First-principles data

- SiTeO5 [C2]: r2SCAN+rVV10 enthalpy of formation -1.88 eV per atom
- calcite-type aluminum orthoborate: DFT-r2SCAN enthalpy of formation -2.96 eV per atom
- Cu₅InSe₄ [P1]: r2SCAN+rVV10 enthalpy of formation -0.25 eV per atom
- TlVF₃ [P6₃mc]: DFT-r2SCAN enthalpy of formation -2.56 eV per atom
- NaLaRu₄As₄ [Cmmm]: DFT-r2SCAN enthalpy of formation -0.66 eV per atom
- InAl₃O₆ [Pnma]: DFT-HSE06 enthalpy of formation -2.74 eV per atom
- AgBiF₄ [I4₁/amd]: DFT-r2SCAN enthalpy of formation -2.12 eV per atom
- TlBiO₄ [I4₁md]: DFT-r2SCAN enthalpy of formation -0.81 eV per atom
- ZnAlGeN3 [P21]: DFT-r2SCAN enthalpy of formation -0.75 eV per atom
- zincblende cobalt(II) oxide [F4̄3m]: r2SCAN+U enthalpy of formation -1.22 eV per atom [experimental value: CoO (Fm-3m): formation enthalpy = -237.9 kJ/mol]
- AgNbO₄ [Immm]: DFT-r2SCAN enthalpy of formation -1.47 eV per atom
- SbTe3 [C2/m]: r2SCAN+rVV10 enthalpy of formation -0.06 eV per atom
- LaSnTaO₆ [P2₁/c]: DFT-r2SCAN enthalpy of formation -2.96 eV per atom
- ZrFeAl₄ [P4/nmm]: DFT-r2SCAN enthalpy of formation -0.41 eV per atom
- BaMo₂O₆ [P1̄]: DFT-r2SCAN enthalpy of formation -2.47 eV per atom
- Sn₂SiO₆ [P4₂/mnm]: r2SCAN+rVV10 enthalpy of formation -2.22 eV per atom
- LiAgAl₂S₄ [I4̄]: r2SCANh enthalpy of formation -1.23 eV per atom
- NiHfO₃ [R3̄]: r2SCAN+U enthalpy of formation -2.72 eV per atom
- FeP₃N₆ [Fdd2]: r2SCAN+rVV10 enthalpy of formation -0.44 eV per atom
- Ti₄MoNi₃ [Cmcm]: DFT-PBEsol enthalpy of formation -0.32 eV per atom
- Y₂ZnGeO₆ [C2/c]: DFT-r2SCAN enthalpy of formation -2.86 eV per atom
- CaF2-type cobalt disilicide: DFT-PBEsol enthalpy of formation -0.58 eV per atom [experimental value: formation enthalpy = -24.6 kcal/mol (298 K)]
- BaAlSn3 [P3]: DFT-r2SCAN enthalpy of formation -0.38 eV per atom
- Ba₃Nb₂Tc₂O₁₂ [Pn3̄m]: DFT-HSE06 enthalpy of formation -2.55 eV per atom